Computed values

HfO2 (space group P42/nmc), (100) surface, 7.1 Å film by vdW-DF-cx => E_vac − E_CBM 2.09 eV [experimental value: HfO2 (phase not stated): electron affinity = 2.5 eV]
AlGa2As2Sb (100) surface (space group Pmn21), 4.1 Å slab by PBEsol => E_vac − E_CBM 3.77 eV
MoWO6 (space group Pm), isolated sheet, 2-layer stack by PBE (remark: doubtful) => E_vac − E_CBM 7.00 eV
TlAgSe (010) surface (space group Pnma), 7.0 Å slab by PBE => E_vac − E_CBM 3.61 eV
MgSiN2 (11-20) surface (space group R3m), 9.3 Å slab by r2SCAN => E_vac − E_CBM 2.99 eV
HgYCsSe3 (110) surface (space group Cmcm), 4.1 Å slab by rev-vdW-DF2 => E_vac − E_CBM 3.39 eV
As4S3Se3, neutral missing Se atom (site 3 of 3) in a sheet, 30-atom simulation cell by PBE+D3(BJ) (remark: doubtful) => E_vac − E_CBM 4.23 eV
θ-Al2O3 (100) surface, 11.4 Å slab by PBE+D3(BJ) => E_vac − E_CBM 2.27 eV [experimental value: Al2O3 (phase not stated): electron affinity = 1.35 eV]
HfTe5 (space group Cmcm), sheet, 2 layers by HSE06 (remark: doubtful: the step to a band edge, which was taken from another method's bands, may not hold here) => E_vac − E_CBM 4.27 eV
CuPt-ordered Ga2AsSb (11-20) surface (space group R3m), 6.3 Å slab by PBEsol => E_vac − E_CBM 4.67 eV
GaAuTe2 (11-20) surface (space group R3m), 4.5 Å slab by PBEsol => E_vac − E_CBM 3.92 eV
TiSiO4 (010) surface (space group Cmmm), 9.4 Å slab by HSE03 => E_vac − E_CBM 6.41 eV